Simulation summary

r2SCAN meta-GGA predicts that the La-Cu-Zn compound LaCu$_4$Zn$_8$ in I4/mmm, no. 139 has a ħω_p of 4.66 eV, a r.m.s. Fermi speed of 5.20 ×10⁵ m/s, a ρ·λ of 13.0 ×10⁻¹⁶ Ω m², a minimum plasma frequency of 4.48 eV, a maximum plasma frequency of 4.74 eV and a ρ$_{0λ}$ along the best axis of 12.4 ×10⁻¹⁶ Ω m².

r2SCAN+rVV10 gives In2Sn2Bi in P-3m1 a ħω_p of 8.16 eV, a r.m.s. Fermi speed of 11.8 ×10⁵ m/s, a ρ·λ of 9.04 ×10⁻¹⁶ Ω m², a minimum plasma frequency of 7.41 eV, a maximum plasma frequency of 8.51 eV and a ρ$_{0λ}$ along the best axis of 8.22 ×10⁻¹⁶ Ω m².

r2SCAN+rVV10 gives TaSe$_2$S in Cmcm, no. 63 a ħω_p of 3.90 eV, a r.m.s. Fermi speed of 5.76 ×10⁵ m/s, a ρ·λ of 19.5 ×10⁻¹⁶ Ω m², a minimum plasma frequency of 1.24 eV, a maximum plasma frequency of 5.04 eV and a ρ$_{0λ}$ along the best axis of 11.3 ×10⁻¹⁶ Ω m².

r2SCAN meta-GGA predicts that Ca$_3$Ag$_3$SiP$_2$ in P$\bar{6}$2m, no. 189 has a ħω_p of 2.79 eV, a r.m.s. Fermi speed of 5.12 ×10⁵ m/s, a ρ·λ of 34.9 ×10⁻¹⁶ Ω m², a minimum plasma frequency of 2.13 eV, a maximum plasma frequency of 3.79 eV and a ρ$_{0λ}$ along the best axis of 20.9 ×10⁻¹⁶ Ω m².

r2SCAN meta-GGA gives the niobium vanadium gold nitride Nb$_2$VAuN in P4/mmm, no. 123 a ħω_p of 3.45 eV, a r.m.s. Fermi speed of 2.79 ×10⁵ m/s, a ρ·λ of 12.8 ×10⁻¹⁶ Ω m², a minimum plasma frequency of 2.47 eV, a maximum plasma frequency of 3.85 eV and a ρ$_{0λ}$ along the best axis of 10.3 ×10⁻¹⁶ Ω m².

r2SCAN meta-GGA gives the magnesium silver germanide Mg$_2$AgGe$_2$ in P4/mbm, no. 127 a ħω_p of 5.31 eV, a r.m.s. Fermi speed of 8.52 ×10⁵ m/s, a ρ·λ of 16.0 ×10⁻¹⁶ Ω m², a minimum plasma frequency of 4.46 eV, a maximum plasma frequency of 6.68 eV and a ρ$_{0λ}$ along the best axis of 10.8 ×10⁻¹⁶ Ω m².

r2SCAN meta-GGA gives the Ca-Co-Ni compound Ca$_2$Co$_2$Ni$_{15}$ in R$\bar{3}$m, no. 166 a ħω_p of 3.50 eV, a r.m.s. Fermi speed of 2.53 ×10⁵ m/s, a ρ·λ of 15.1 ×10⁻¹⁶ Ω m², a minimum plasma frequency of 3.48 eV, a maximum plasma frequency of 3.55 eV and a ρ$_{0λ}$ along the best axis of 14.6 ×10⁻¹⁶ Ω m².

r2SCAN meta-GGA gives the lanthanum carbide La$_4$C$_5$ in Pbam, no. 55 a ħω_p of 2.65 eV, a r.m.s. Fermi speed of 3.42 ×10⁵ m/s, a ρ·λ of 25.4 ×10⁻¹⁶ Ω m², a minimum plasma frequency of 2.15 eV, a maximum plasma frequency of 2.87 eV and a ρ$_{0λ}$ along the best axis of 19.6 ×10⁻¹⁶ Ω m².